Computed values

formula; symmetry; system; functional; remark; dipolar hyperfine parameter T for ⁶¹Ni (A_∥ = A_iso + 2T) [MHz]
Si2N2O; Cmc21; Ni on Si's site, charge 0, spin 2, about C1 symmetry, nucleus: Ni with 1 O at 1.77 Å and 3 N at 1.84 to 1.90 Å, part of the defect and with the most spin; DD-PBE0 on HSE06 geometries; "transition-metal guests' couplings missed their lab check; the orbital term is left out, and may be large"; 9.52